Within r²SCAN, Cd4Mg3S2Se5 (R3m) is found to have a density ρ of 5.506 g/cm^3, an average nearest-neighbor distance ⟨d_NN⟩ of 2.747 angstrom, a lattice parameter a of 3.905 angstrom, a unit cell dimension c of 67.24 angstrom and a Mg-site bond length averaged over the 6 nearest neighbours of 2.707 angstrom.

orthorhombic NbNi₂ (Immm, orthorhombic) was studied in r²SCAN, where its ΔH_f equals -0.21 eV atom⁻¹.